Computed values

In the lab, WB (I41/amd) shows a formation enthalpy of -63 kJ/mol (α, tetragonal Bg α-MoB-type, 298 K). r²SCAN+SOC gives α-WB (No. 141) (remark: doubtful: it includes the strain energy of another functional's geometry) a formation enthalpy of -0.35 eV/atom.

In the lab, NiO (Fm-3m) shows an ordered moment of 1.77 μB (for Ni). PBE gives the nickel oxide NiO (No. 225) (remark: doubtful) a spin polarisation near the Fermi level of -0.94 % and a largest atomic spin magnetic moment of 1.288 μB.

PBEsol predicts that B_Si in SiGe3O8 (No. 5) (1 out of 4) has a unit-cell parameter a of 6.988 Å, a b of 6.995 Å, a c lattice constant of 7.019 Å, a mean distance between the dopant and its 4 nearest neighbours of 1.465 Å and a per-atom volume change ΔV/V0 of -2.983 %.

PET-OMat-S (machine-learned potential) predicts that a neutral Sn-on-Mg antisite in a sheet of Mg2SnBr6 (27-atom cell, from the pure elements) has a ΔEf of 2.22 eV.